Calculations on AgFePdF6 [P312] with r²SCAN+U (remark: the magnetic order is undecided) yield a net moment of 0.00 μB per atom.

Calculations on Fe3Rh4Sb [P4/mmm, #123] with DFT-r2SCAN yield a density of 10.03 g/cm³, an energy above competing phases of 144 meV/atom, a cohesive energy of 4.95 eV/atom and a states at Fermi level of 0.60 per eV per atom.

Calculations on TlI [P63/mmc] with r²SCAN+rVV10 yield a net moment of 0.00 μB per atom.

With DFT-r2SCAN, we obtain for HfO [P-62m] a density of 12.98 g/cm³, an energy above competing phases of 80 meV/atom, a cohesive energy of 7.39 eV/atom and a states at Fermi level of 0.01 per eV per atom.

Calculations on Ti2TaB6 [P6/mmm, #191] with DFT-PBE yield an energy of formation of -0.95 eV per atom.

With r²SCAN+rVV10, we obtain for Ag2Sn2Te3 [R-3m, #166] a density of 6.97 g/cm³, an energy above competing phases of 25 meV/atom and a cohesive energy of 3.14 eV/atom.

Calculations on Ag2SiF6 [Fm-3m, #225] with DFT-HSE06 yield a net moment of 0.00 μB per atom.

Calculations on Na3BO3 [P2_1/c, #14] with DFT-r2SCAN yield an energy of formation of -2.14 eV per atom.